HSE06-D3(BJ)//r²SCAN+rVV10 run on a-SiO₂ with a surface OH coverage of 4.1 per nm², reaction [C4H12NSi]* + Ru(chd)(CO)3 → [C4H12NSi]Ru(chd)(CO)2* + CO (Ru(chd)(CO)3 = tricarbonyl(1,3-cyclohexadiene)ruthenium) at a full inhibitor layer of bis(dimethylamino)dimethylsilane (bound by SiMe2(NMe2)2 + H* → SiC4H12N* + C2H7N; 2.1 per nm²), 1.45 nm² supercell (remark: not checked against measurements; an unconfirmed saddle; one patch of a glass that a learned potential made; the slab has a lower form) finished: transition-state energy (relative to the separated reactants) = 1.29 eV, activation barrier (from the adsorbed state) = 2.08 eV
rev-vdW-DF2//r²SCAN+rVV10 run on clean W(110), reaction [C2H5O]* + Mo(PhEt)2 → [C2H5O]Mo(PhEt)* + PhEt (Mo(PhEt)2 = bis(ethylbenzene)molybdenum) at a full inhibitor layer of ethanol (bound by EtOH → C2H5O* + ½ H2; 6.7 per nm²), less one molecule per cell,, 1.48 nm² supercell (remark: not checked against measurements; from a constrained structure, not a true saddle; the reference layer relaxed to a lower form) finished: transition-state energy (relative to the separated reactants) = 2.74 eV, activation barrier (from the adsorbed state) = 3.16 eV
rev-vdW-DF2//r²SCAN+rVV10 run on a-Si₃N₄ slab terminated by NH₂ (4.3 nm⁻²) and NH (4.3 nm⁻²), reaction N-H* + HfCl4 → N-HfCl3* + HCl at a full inhibitor layer of benzoic acid (bound by PhCOOH + NH2* → C7H5O2* + NH3; 4.3 per nm²), 1.16 nm² supercell (remark: not checked against measurements; from a constrained structure, not a true saddle; its edge-sharing tetrahedra may be unusually reactive; one patch of a glass that a learned potential made; the slab has a lower form) finished: transition-state energy (relative to the separated reactants) = 3.01 eV, activation barrier (from the adsorbed state) = 3.34 eV, shift of the transition-state energy by the inhibitor (inhibited less uninhibited surface, each at its best site) = 4.08 eV
optB88-vdW//r²SCAN+rVV10 run on bare Ru(0001), reaction Ti(NMe2)4 → C8H23N4Ti* + H* (by C-H scission; Ti(NMe2)4 = tetrakis(dimethylamido)titanium) at a full inhibitor layer of (dimethylamino)trimethylsilane (bound by SiMe3(NMe2) → SiC5H14N* + ½ H2; 1.9 per nm²), 1.57 nm² cell (remark: not checked against measurements; the inhibitors move aside, over an unknown barrier) finished: transition-state energy (relative to the separated reactants) = 0.62 eV, activation barrier (from the adsorbed state) = 1.46 eV, shift of the transition-state energy by the inhibitor (inhibited less uninhibited surface, each at its best site) = 3.15 eV, reaction energy (from the separated reactants to the adsorbed products) = 0.07 eV
rev-vdW-DF2//r²SCAN+rVV10 run on a-HfO₂ with a surface OH coverage of 6.7 per nm², reaction O-H* + HfCl4 → O-HfCl3* + HCl at a full inhibitor layer of (dimethylamino)trimethylsilane (bound by SiMe3(NMe2) + H* → SiC3H9* + C2H7N; 2.5 per nm²), 1.19 nm² supercell (remark: not checked against measurements; one patch of a glass that a learned potential made) finished: transition-state energy (relative to the separated reactants) = 0.07 eV, activation barrier (from the adsorbed state) = 0.87 eV, shift of the transition-state energy by the inhibitor (inhibited less uninhibited surface, each at its best site) = 1.39 eV, reaction energy (from the separated reactants to the adsorbed products) = -0.16 eV, reaction energy (from the separated reactants to the separated products) = -0.06 eV
optB88-vdW//r²SCAN+rVV10 run on a-Al₂O₃ with a surface OH coverage of 7.2 per nm², reaction Hf(OtBu)4 → Hf(OtBu)3* + OtBu* (Hf(OtBu)4 = tetrakis(tert-butoxo)hafnium), 2.22 nm² supercell (remark: r2SCAN+rVV10 missed its lab check on barriers; one patch of a glass that a learned potential made; the saddle may be that of another motion; the slab has a lower form) finished: transition-state energy (relative to the separated reactants) = -1.38 eV
optB88-vdW//r²SCAN+rVV10 run on clean Cu(111), reaction Ru(dmbd)(CO)3 → Ru(CO)3* + dmbd* (Ru(dmbd)(CO)3 = tricarbonyl(2,3-dimethylbutadiene)ruthenium) at a full inhibitor layer of pyridine (bound by pyridine → C5H4N* + ½ H2; 4.7 per nm²), 1.48 nm² supercell (remark: not checked against measurements; a surface atom is drawn up, over an unknown barrier; from a constrained structure, not a true saddle) finished: transition-state energy (relative to the separated reactants) = 2.68 eV, activation barrier (from the adsorbed state) = 3.33 eV
optB88-vdW//r²SCAN+rVV10 run on pristine (100) surface of TiN, reaction Ru(EtCp)(dmpd) → Ru(EtCp)* + dmpd* (Ru(EtCp)(dmpd) = (2,4-dimethylpentadienyl)(ethylcyclopentadienyl)ruthenium) at a full inhibitor layer of butanethiol (bound by BuSH → C4H9S* + ½ H2; 5.6 per nm²), less one molecule per cell,, 1.78 nm² supercell (remark: not checked against measurements; from a constrained structure, not a true saddle; the inhibitors move aside, over an unknown barrier; the reference layer relaxed to a lower form) finished: transition-state energy (relative to the separated reactants) = 7.82 eV, shift of the transition-state energy by the inhibitor (inhibited less uninhibited surface, each at its best site) = 7.84 eV